| Compound | Space group | Method | Cell volume per atom [Å3/atom] |
|---|---|---|---|
| Ba1 Cu3 Nb1 O5 | Pc | r²SCAN | 14.7 |
| Cs1 Cu1 S1 | Cmcm | r2SCAN+rVV10 | 32.6 |
| ZrSnSiO6 | P-31c | r2SCAN+rVV10 | 10.5 |
| layered perovskite Sr2MoO4 | I4/mmm | r2SCAN+rVV10 | 14.0 |